Calculated properties

At the r2SCAN with HSE06 band edges level, a praseodymium dopant on a copper site in stannite Cu₂ZnGeSe₄ (remark: further charges may be stable; 4f levels left out) shows an ε(0/2+) − E_v of 0.67 eV and an E_c − ε(0/2+) of 0.13 eV.
At the r2SCAN with HSE06 band edges level, a silver-on-zinc antisite defect in Ag₂Zn₃F₈ (C2/m, No. 12) (Wyckoff position 4h (0, 0.26, 0.5)) shows an ε(0/+) − E_v of 0.91 eV, an E_c − ε(0/+) of 2.68 eV, an ε(-/0) − E_v of 1.71 eV and an E_c − ε(-/0) of 1.89 eV.
According to HSE06, interstitial H next to interstitial O in 4H-SiC (P63mc) (remark: at or just beyond a band edge in HSE06) has an ε(3-/-) − E_v of 3.22 eV and an E_c − ε(3-/-) of -0.08 eV.
According to r2SCAN+rVV10 with HSE06 band edges, F on Te's site in ZnAl2Te4 (I-4) has an ε(-/+) − E_v of 1.36 eV and an E_c − ε(-/+) of 1.08 eV.
At the PBE0 level, a sulfur dopant on an oxygen site paired with a gallium self-interstitial in β-Ga₂O₃ (remark: S_O–Ga_i(+3) may not be converged) shows an ε(+/3+) − E_v of 4.02 eV.
According to r2SCAN with HSE06 band edges, Sb on Ge's site in Bi2GeO5 (Cmc21) has an ε(-/+) − E_v of 2.02 eV and an E_c − ε(-/+) of 1.74 eV.
According to r2SCAN with HSE06 band edges, a nitrogen dopant on an oxygen site in CaSc₂TiO₆ (R3, No. 146) (9b (0.02, 0.33, 0.12)) has an ε(2+/3+) − E_v of 1.70 eV, an E_c − ε(2+/3+) of 3.51 eV, an ε(-/0) − E_v of 1.96 eV and an E_c − ε(-/0) of 3.25 eV.
At the r2SCAN with HSE06 band edges level, a gallium dopant on a tin site in rutile SnO₂ (P4₂/mnm, No. 136) (remark: further charges may be stable) shows an ε(-/0) − E_v of 0.93 eV and an E_c − ε(-/0) of 1.91 eV.
According to r2SCAN with HSE06 band edges, interstitial H in Al2SiO5 (Pnnm) has an ε(-/+) − E_v of 4.47 eV and an E_c − ε(-/+) of 2.36 eV.
According to r2SCAN with HSE06 band edges, interstitial S in 4H-ZnS (P63mc) has an ε(+/2+) − E_v of 0.03 eV, an E_c − ε(+/2+) of 3.37 eV, an ε(0/+) − E_v of 0.66 eV, an E_c − ε(0/+) of 2.75 eV, an ε(2-/0) − E_v of 3.11 eV and an E_c − ε(2-/0) of 0.30 eV.
At the r2SCAN+rVV10 with HSE06 band edges level, a missing palladium atom in PdSeO₃ (P2₁/m, No. 11) (remark: further charges may be stable) shows an ε(2-/-) − E_v of 1.08 eV and an E_c − ε(2-/-) of 1.76 eV.
At the HSE06 level, a missing gallium atom in CdGa₄P₄S (R3m, No. 160) (Wyck. 3a, frac. coords. 0 0 0.59) (remark: further charges may be stable) shows an ε(0/+) − E_v of 0.59 eV, an E_c − ε(0/+) of 1.77 eV, an ε(2-/0) − E_v of 0.77 eV, an E_c − ε(2-/0) of 1.59 eV, an ε(3-/2-) − E_v of 1.25 eV and an E_c − ε(3-/2-) of 1.11 eV.
At the r2SCAN with HSE06 band edges level, a ruthenium dopant on a zinc site in zincblende ZnSe shows an ε(+/2+) − E_v of 0.48 eV, an E_c − ε(+/2+) of 1.93 eV, an ε(0/+) − E_v of 1.11 eV, an E_c − ε(0/+) of 1.30 eV, an ε(-/0) − E_v of 1.73 eV and an E_c − ε(-/0) of 0.68 eV.
At the HSE06 level, a lanthanum dopant on a calcium site in fluorite CaF₂ shows an ε(0/+) − E_v of 8.61 eV and an E_c − ε(0/+) of 0.84 eV.
According to HSE06, a nickel dopant on a copper site in CuAlTeS (Cc, No. 9) has an ε(0/+) − E_v of 0.30 eV, an E_c − ε(0/+) of 2.18 eV, an ε(-/0) − E_v of 2.26 eV and an E_c − ε(-/0) of 0.22 eV.
According to r2SCAN with HSE06 band edges, a manganese dopant on a tantalum site in titanite-type CaAlTaO₅ has an ε(3-/2-) − E_v of 4.62 eV and an E_c − ε(3-/2-) of 0.92 eV.
At the HSE06 level, F on S's site in InSiS3 (C2/m) (site 4i at 0.31 0 0.11) (remark: further charges may be stable) shows an ε(-/+) − E_v of 1.88 eV and an E_c − ε(-/+) of 0.41 eV.
According to DD-RSH-CAM, a tantalum-on-indium antisite defect in Ba₂InTaO₆ (Fm-3m, No. 225) (remark: further charges may be stable) has an ε(+/2+) − E_v of 5.36 eV, an E_c − ε(+/2+) of 1.79 eV, an ε(0/+) − E_v of 5.63 eV, an E_c − ε(0/+) of 1.53 eV, an ε(-/0) − E_v of 5.75 eV and an E_c − ε(-/0) of 1.41 eV.
According to HSE06, a sulfur-on-molybdenum antisite defect in MoSeS (P-3m1, No. 164) has an ε(-/0) − E_v of 0.72 eV and an E_c − ε(-/0) of 0.58 eV.
According to r2SCAN with HSE06 band edges, Sn on As's site in AuGeAs (C2) has an ε(-/0) − E_v of 0.00 eV and an E_c − ε(-/0) of 0.45 eV.
According to r2SCAN with HSE06 band edges, a missing bismuth atom in CaBi₂O₄ (C2/c, No. 15) (8f site, fractional coordinates 0.08, 0.26, 0.99) (remark: further charges may be stable) has an ε(+/2+) − E_v of 0.84 eV, an E_c − ε(+/2+) of 2.83 eV, an ε(0/+) − E_v of 1.20 eV, an E_c − ε(0/+) of 2.47 eV, an ε(-/0) − E_v of 1.34 eV and an E_c − ε(-/0) of 2.32 eV.
According to HSE06, a nitrogen dopant on a sulfur site in ordered Mg₀.₇₅Hg₀.₂₅S (P-43m, No. 215) has an ε(+/3+) − E_v of 0.69 eV, an E_c − ε(+/3+) of 2.29 eV, an ε(-/+) − E_v of 1.13 eV and an E_c − ε(-/+) of 1.85 eV.
According to r2SCAN with HSE06 band edges, a tungsten dopant on a tantalum site in baddeleyite-type TaON has an ε(0/+) − E_v of 2.47 eV and an E_c − ε(0/+) of 0.65 eV.
At the HSE06 level, Sr on Sn's site in Sr2SnS4 (Ama2) shows an ε(2+/3+) − E_v of 0.41 eV, an E_c − ε(2+/3+) of 3.20 eV, an ε(0/2+) − E_v of 1.25 eV, an E_c − ε(0/2+) of 2.36 eV, an ε(2-/0) − E_v of 1.64 eV and an E_c − ε(2-/0) of 1.96 eV.